{"compound": "Cs4SrSn3Se9", "space_group": "R3", "system": "(10-10) surface", "method": "r2SCAN+rVV10", "remark": "perhaps lowered by a distortion", "surface energy [J m-2]": 0.43}
{"compound": "ScZr2Ga2(111)", "space_group": "No. 127", "method": "r2SCAN", "surface energy [J m-2]": 1.77}
{"compound": "Ca3MoO6", "space_group": "P21/c", "system": "(11-3) surface", "method": "r2SCAN", "surface energy [J m-2]": 1.06}
{"compound": "Ag2SnTe2S", "space_group": "No. 9", "method": "HSE06", "theoretical smallest direct band-gap energy Eg,dir [eV]": 0.33, "theoretical SOC-corrected band gap [eV]": 0.22}
{"compound": "Th3Pd4(02-21)", "space_group": "No. 148", "method": "r2SCAN+rVV10", "surface energy [J m-2]": 1.61}
{"compound": "CdZr4N3", "space_group": "No. 194", "method": "r2SCAN", "net spin moment [μ_B/atom]": 0.00}
{"compound": "Y6Bi17RhO36", "space_group": "No. 1", "method": "r2SCAN", "bulk modulus [GPa]": 48}
{"compound": "Ti2Ni3Si", "space_group": "P63/mmc", "system": "(10-13) surface", "method": "r2SCAN", "surface energy [J m-2]": 2.34}
{"compound": "Ba3Ti2O6", "space_group": "No. 139", "method": "r2SCAN", "theoretical density [g cm⁻³]": 5.80, "decomposition energy (negative if stable) [meV per atom]": 49, "cohesive energy [eV atom⁻¹]": 6.04, "density of states at the Fermi level [per eV per atom]": 0.29}
{"compound": "Bi15Sc16OsO48", "space_group": "No. 1", "method": "r2SCAN", "remark": "the magnetic order is undecided", "largest atomic magnetic moment [μB]": 0.54, "μ0M [T]": 0.01, "FM stabilisation energy against the most favourable competing order [meV per magnetic atom]": 0.0}
{"compound": "defect chalcopyrite CdGa2Se4", "method": "HSE06", "theoretical smallest direct band-gap energy Eg,dir [eV]": 2.40, "theoretical SOC-corrected band gap [eV]": 2.25, "measured": "smallest direct gap 2.5 eV (direct, photoconductivity), band gap 2.32 eV (defect chalcopyrite, direct, unpolarized optical absorption)"}
{"compound": "Co2AlGe", "space_group": "No. 225", "method": "r2SCAN", "net spin moment [μ_B/atom]": 0.34}
{"compound": "Li3PdCu3(10-10)", "space_group": "No. 176", "method": "r2SCAN", "vacuum work function [eV]": 2.78}
{"compound": "LaYTi2O6(010)", "space_group": "No. 26", "method": "r2SCAN+U", "remark": "with the H2O split", "adsorption energy E_ads of H2O on a surface metal or metalloid cation [eV]": -1.86, "relative energy of adsorption ΔEad(CO) − ΔEad(H2O) at a surface metal or metalloid ion [eV]": 0.61}
{"compound": "CdAs2", "space_group": "No. 92", "method": "HSE06", "V/N [Å^3/atom]": 27.6}
{"compound": "YMgCu4", "space_group": "No. 216", "method": "r2SCAN", "shear modulus [GPa]": 50, "modulus of elasticity [GPa]": 128}